Calculated properties

A S–H defect pair (S<sub>O</sub>–H<sub>i</sub>) in low quartz (SiO<sub>2</sub>) (charge 0, spin 1/2, about C1 symmetry, nucleus: O with 2 Si at 1.61 Å, 2.55 Å from the atom with the most spin) was studied in HSE06 (remark: this charge is never the stable one), where its net p spin on the atom (in its PAW sphere) equals 0.010 electrons. A C–Y defect pair (C<sub>O</sub>–Y<sub>Hf</sub>) in o-HfO<sub>2</sub> (Pca2<sub>1</sub>, no. 29) (minimum-energy configuration at every charge state) was studied in HSE06 (remark: the supercell may bias an open shell's anisotropy; its two charges lie on unlike sites or axes; not checked against measurements), where its transition level above the valence band top at a hydrostatic volume change of -1.5% (0/-1) equals 3.353 eV, its transition level above the valence band top at a hydrostatic volume change of +1.5% (0/-1) equals 3.325 eV, its transition level above the valence band top at +2% biaxial strain in the (001) plane (0/-1) equals 3.911 eV and its transition level above the valence band top at +1% strain under uniaxial stress along [100] (0/-1) equals 3.404 eV. A F–Ge defect pair (F<sub>O</sub>–Ge<sub>Al</sub>) in corundum (Al<sub>2</sub>O<sub>3</sub>) (charge +1, spin 1/2, about C1 symmetry, nucleus: Ge with 5 O at 1.88 to 2.13 Å, part of the defect and with the most spin) was studied in PBEsol on HSE06 geometries (remark: this charge is never the stable one; the isotropic part lacks core polarization), where its isotropic ⁷³Ge hyperfine coupling a equals -1171 MHz and its axial ⁷³Ge hyperfine coupling b (A∥ = a + 2b) equals -9.80 MHz. an O vacancy next to 2 substitutional N on 2 neighboring O sites, near the interface of amorphous HfO<sub>2</sub> on amorphous In<sub>2</sub>O<sub>3</sub> (2.0 Å from interface 1 on the amorphous HfO<sub>2</sub> side) was studied in r2SCAN (remark: one site in one model; a lower state of another sort isn't counted; a lower structure may be missing; the defect moves or rebonds away from this site; a nearby site is lower; an unsure charge correction; not checked against measurements), where its passivation reaction energy (negative if exothermic) exchanging atoms with N2 molecules and O2 molecules (Fermi level at mid-gap of amorphous In2O3) equals 7.02 eV. Within HSE06, an Au–In defect pair (Au<sub>Si</sub>–In<sub>Si</sub>) in Si (charge +1, spin 1/2, about Cs symmetry, nucleus: In with 3 Si at 2.54 to 2.55 Å and 1 Au at 2.73 Å, part of the defect, 4.03 Å from the atom with the most spin) is found to have a net spin on the atom (in its Voronoi cell) of 0.010 electrons, a net s spin on the atom (in its PAW sphere) of -0.002 electrons, a net p spin on the atom (in its PAW sphere) of 0.012 electrons and a net d spin on the atom (in its PAW sphere) of 0.009 electrons. Within a mean-field microkinetic model on rev-vdW-DF2 (worse than guessing on published processes), thermally activated ALD of Ir on the (211) face of iridium by dosing (EtCp)Ir(1,3-CHD) and then H<sub>2</sub>O (doses: 10 Pa for 2 s then 100 Pa for 10 s, with 5 s purges, chd: 1,3-cyclohexadiene) (remark: this model missed its lab check; every site acts as a step edge in the model; the precursor already loosens a ligand as it lands; the model has no sink for the precursor's carbon, so any that stays limits growth; by-products leave only because the model's crowding weakens their binding; self-limited growth) is found to have a net Ir growth per cycle (400 °C) of 16 atoms/nm². Within r²SCAN+rVV10, a C atom (bonded to 3 H and Al; one of 3 alike) of intact adsorbed AlMe3 on (0001)-oriented β-Si<sub>3</sub>N<sub>4</sub> with 6.0 F per nm² and 6.0 NH per nm² (adsorbed at an areal density of 0.67/nm²) (remark: at best metastable, as a reacted form is lower) is found to have a shortest bond length C-H of 1.09 Å, a longest bond length C-H of 1.10 Å, a bond length C-Al of 1.96 Å and a height above the adsorbate-free surface's top heavy atom of 2.2 Å. interstitial Cl near the interface of amorphous SiO2 on amorphous InGaZnO4 (0.1 Å into the amorphous InGaZnO4 from interface 2, bonded to 1 O at charge +1, bonded to 1 In + 1 Si at charge -1) was studied in HSE06 (remark: one site in one model; this method missed its lab check), where its transition level above valence band of amorphous InGaZnO4 (+1/-1) equals 1.48 eV, its transition level below conduction band of amorphous InGaZnO4 (+1/-1) equals 1.14 eV, its transition level above valence band of amorphous SiO2 (+1/-1) equals 2.64 eV and its transition level below conduction band of amorphous SiO2 (+1/-1) equals 4.83 eV. Within r²SCAN+rVV10, WF<sub>6</sub> on the clean W-terminated WC(0001) surface (coverage 1.14 per nm², reacted: split into WF4 (on W) and 2 × F (on W), 2 W-F bonds opened) (remark: this method missed its lab check; other products may be lower) is found to have a reactive adsorption energy from the gas (negative if exothermic) of -3.30 eV. An O atom (bonded to 2 Ga and 1 Zn; 2.84 Å from the defect) at an O vacancy holding one H (charge +1; as H on metal; the missing O was bonded to 2 Ga and 1 Zn; nearest metals Ga at 2.1 Å, Zn at 2.3 Å, Ga at 2.4 Å, Ga at 3.0 Å and Zn at 3.2 Å) in amorphous Ga-Zn oxide (Ga:Zn = 1:2) was studied in r2SCAN (remark: not checked against measurements; a learned potential made the glass; includes a lasting rearrangement of the glass; without the cell's charged background, about 0.2 eV higher per unit of positive charge; with the core hole its sign may differ), where its initial-state O 1s binding-energy shift (relative to its element's mean in the defect-free film) equals 0.05 eV and its initial-state O 1s binding-energy shift (relative to the same atom without the defect) equals -0.22 eV. Within r²SCAN+rVV10, the band of the antisymmetric deformation of CH3 bonded to C (mixed with the umbrella of CH3 bonded to C; the lower in wavenumber of 2 such; one mode per cell) at the reacting site after the step ZnEt2 → ZnEt* + Et* on Ru(0001) covered by a quarter monolayer of hcp-hollow O in a (2×2) structure (cell covering 1.0 square nanometres) (remark: the product may have lower forms) is found to have a share of the named motion in the band of 47 %. B trapped at a vacancy of V in VSi2 (P6222) (B next to 4 Si and 3 V) was studied in r2SCAN, where its Bader charge of B equals -2.42 e and its Bader volume of B equals 13.8 Å³. Within r2SCAN, a P–vacancy defect pair (P<sub>Si</sub>–v<sub>Si</sub>) in 4H-SiC (4H polytype, charge -3, Cs symmetry, local vibrational mode: the 2nd highest of 3 found about its light atoms, mostly of atoms other than the defect's P, in a phonon gap) (remark: its lab check passed, but had no case like this; the defect has a further local mode, which wasn't calculated) is found to have an isotope shift of the harmonic wavenumber (¹³C in place of ¹²C at a C 1.85 Å from the defect's P) of -16.6 cm-1. interstitial P in the Rh(100) subsurface (P in its lowest-energy position at 2.15–4.3 Å depth, 1.7 atoms nm⁻²) was studied in rev-vdW-DF2 (remark: this method missed its lab check on pure metals; a host atom moved far off its site), where its absorption energy (P taken from gaseous PH3 minus 3/2 H2, negative if exothermic) equals 0.14 eV and its energy relative to P on the surface equals 3.13 eV. Within HSE06 on r²SCAN geometries, an O atom (bonded to 1 Ga and 3 Zn at 1.88 to 2.40 Å) in amorphous indium gallium zinc oxide with an atomic ratio of In:Ga:Zn = 1:1:4 (defect-free, melt-quenched sample 5) (remark: such values missed their lab check; a learned potential made the glass) is found to have a quadrupole coupling C_Q of ¹⁷O of 3.88 MHz. substitutional Ti on Si sites at the (103)[010] symmetric tilt grain boundary of C11b-WSi<sub>2</sub> (A = 1.00 nm² per solute) was studied in RPBE (remark: not checked against measurements), where its Rice-Wang change in the work of separation per solute atom (negative if embrittling) (solute at its most stable site on either fracture surface) equals 0.01 eV.